Q: What does PBEsol ΔSCF on r2SCAN+rVV10 geometries give for a surface Si atom (bonded to 4 Si; 1.9 Å below the surface's top heavy atom; one of 12 alike) of hydrogen-terminated silicon (110) with one hydrogen atom on each outermost silicon atom?
A: The vacuum-referenced Si 2p3/2 core-level binding energy calibrated against one experimental peak is 104.07 eV and the XPS chemical shift of Si 2p3/2 from the substrate component is 0.04 eV.